Q: What does TASK give for an O vacancy with 2 N in place of 2 O beside it near the interface of amorphous SiO2 on amorphous InGaZnO4 (1.3 Å into the amorphous InGaZnO4 from interface 1) (remark: one site in one model; the glass itself may hold the carrier; the defect moves or rebonds away from this site; a nearby site is lower; a lower state of another sort isn't counted; includes a wider rearrangement of the stack; an unsure charge correction; the same calculation in HSE06 missed its lab check)?
A: The ε(+4/+3) − E_VBM, a-InGaZnO₄ is 0.20 eV.

Q: What does TASK give for a V_O + H + F complex near the a-Al₂O₃/a-InGaZnO₄ interface (0.7 Å into the amorphous InGaZnO4 from interface 2) (remark: one site in one model; one charge is only metastable; the glass itself may hold the carrier; an unsure charge correction; the same calculation in HSE06 missed its lab check)?
A: The ε(+2/0) − E_VBM, a-InGaZnO₄ is 2.67 eV.

Task: estimate the HISS result for oxygen-vacancy–hydrogen complex near the interface of an amorphous HfO₂ film on amorphous InGaZnO₄ (5.7 Å into the amorphous HfO2 from interface 1) (remark: one site in one model; a metastable level in HSE06; the same calculation in HSE06 missed its lab check).
Answer: ε(+2/+1) − E_VBM, a-InGaZnO₄ 1.71 eV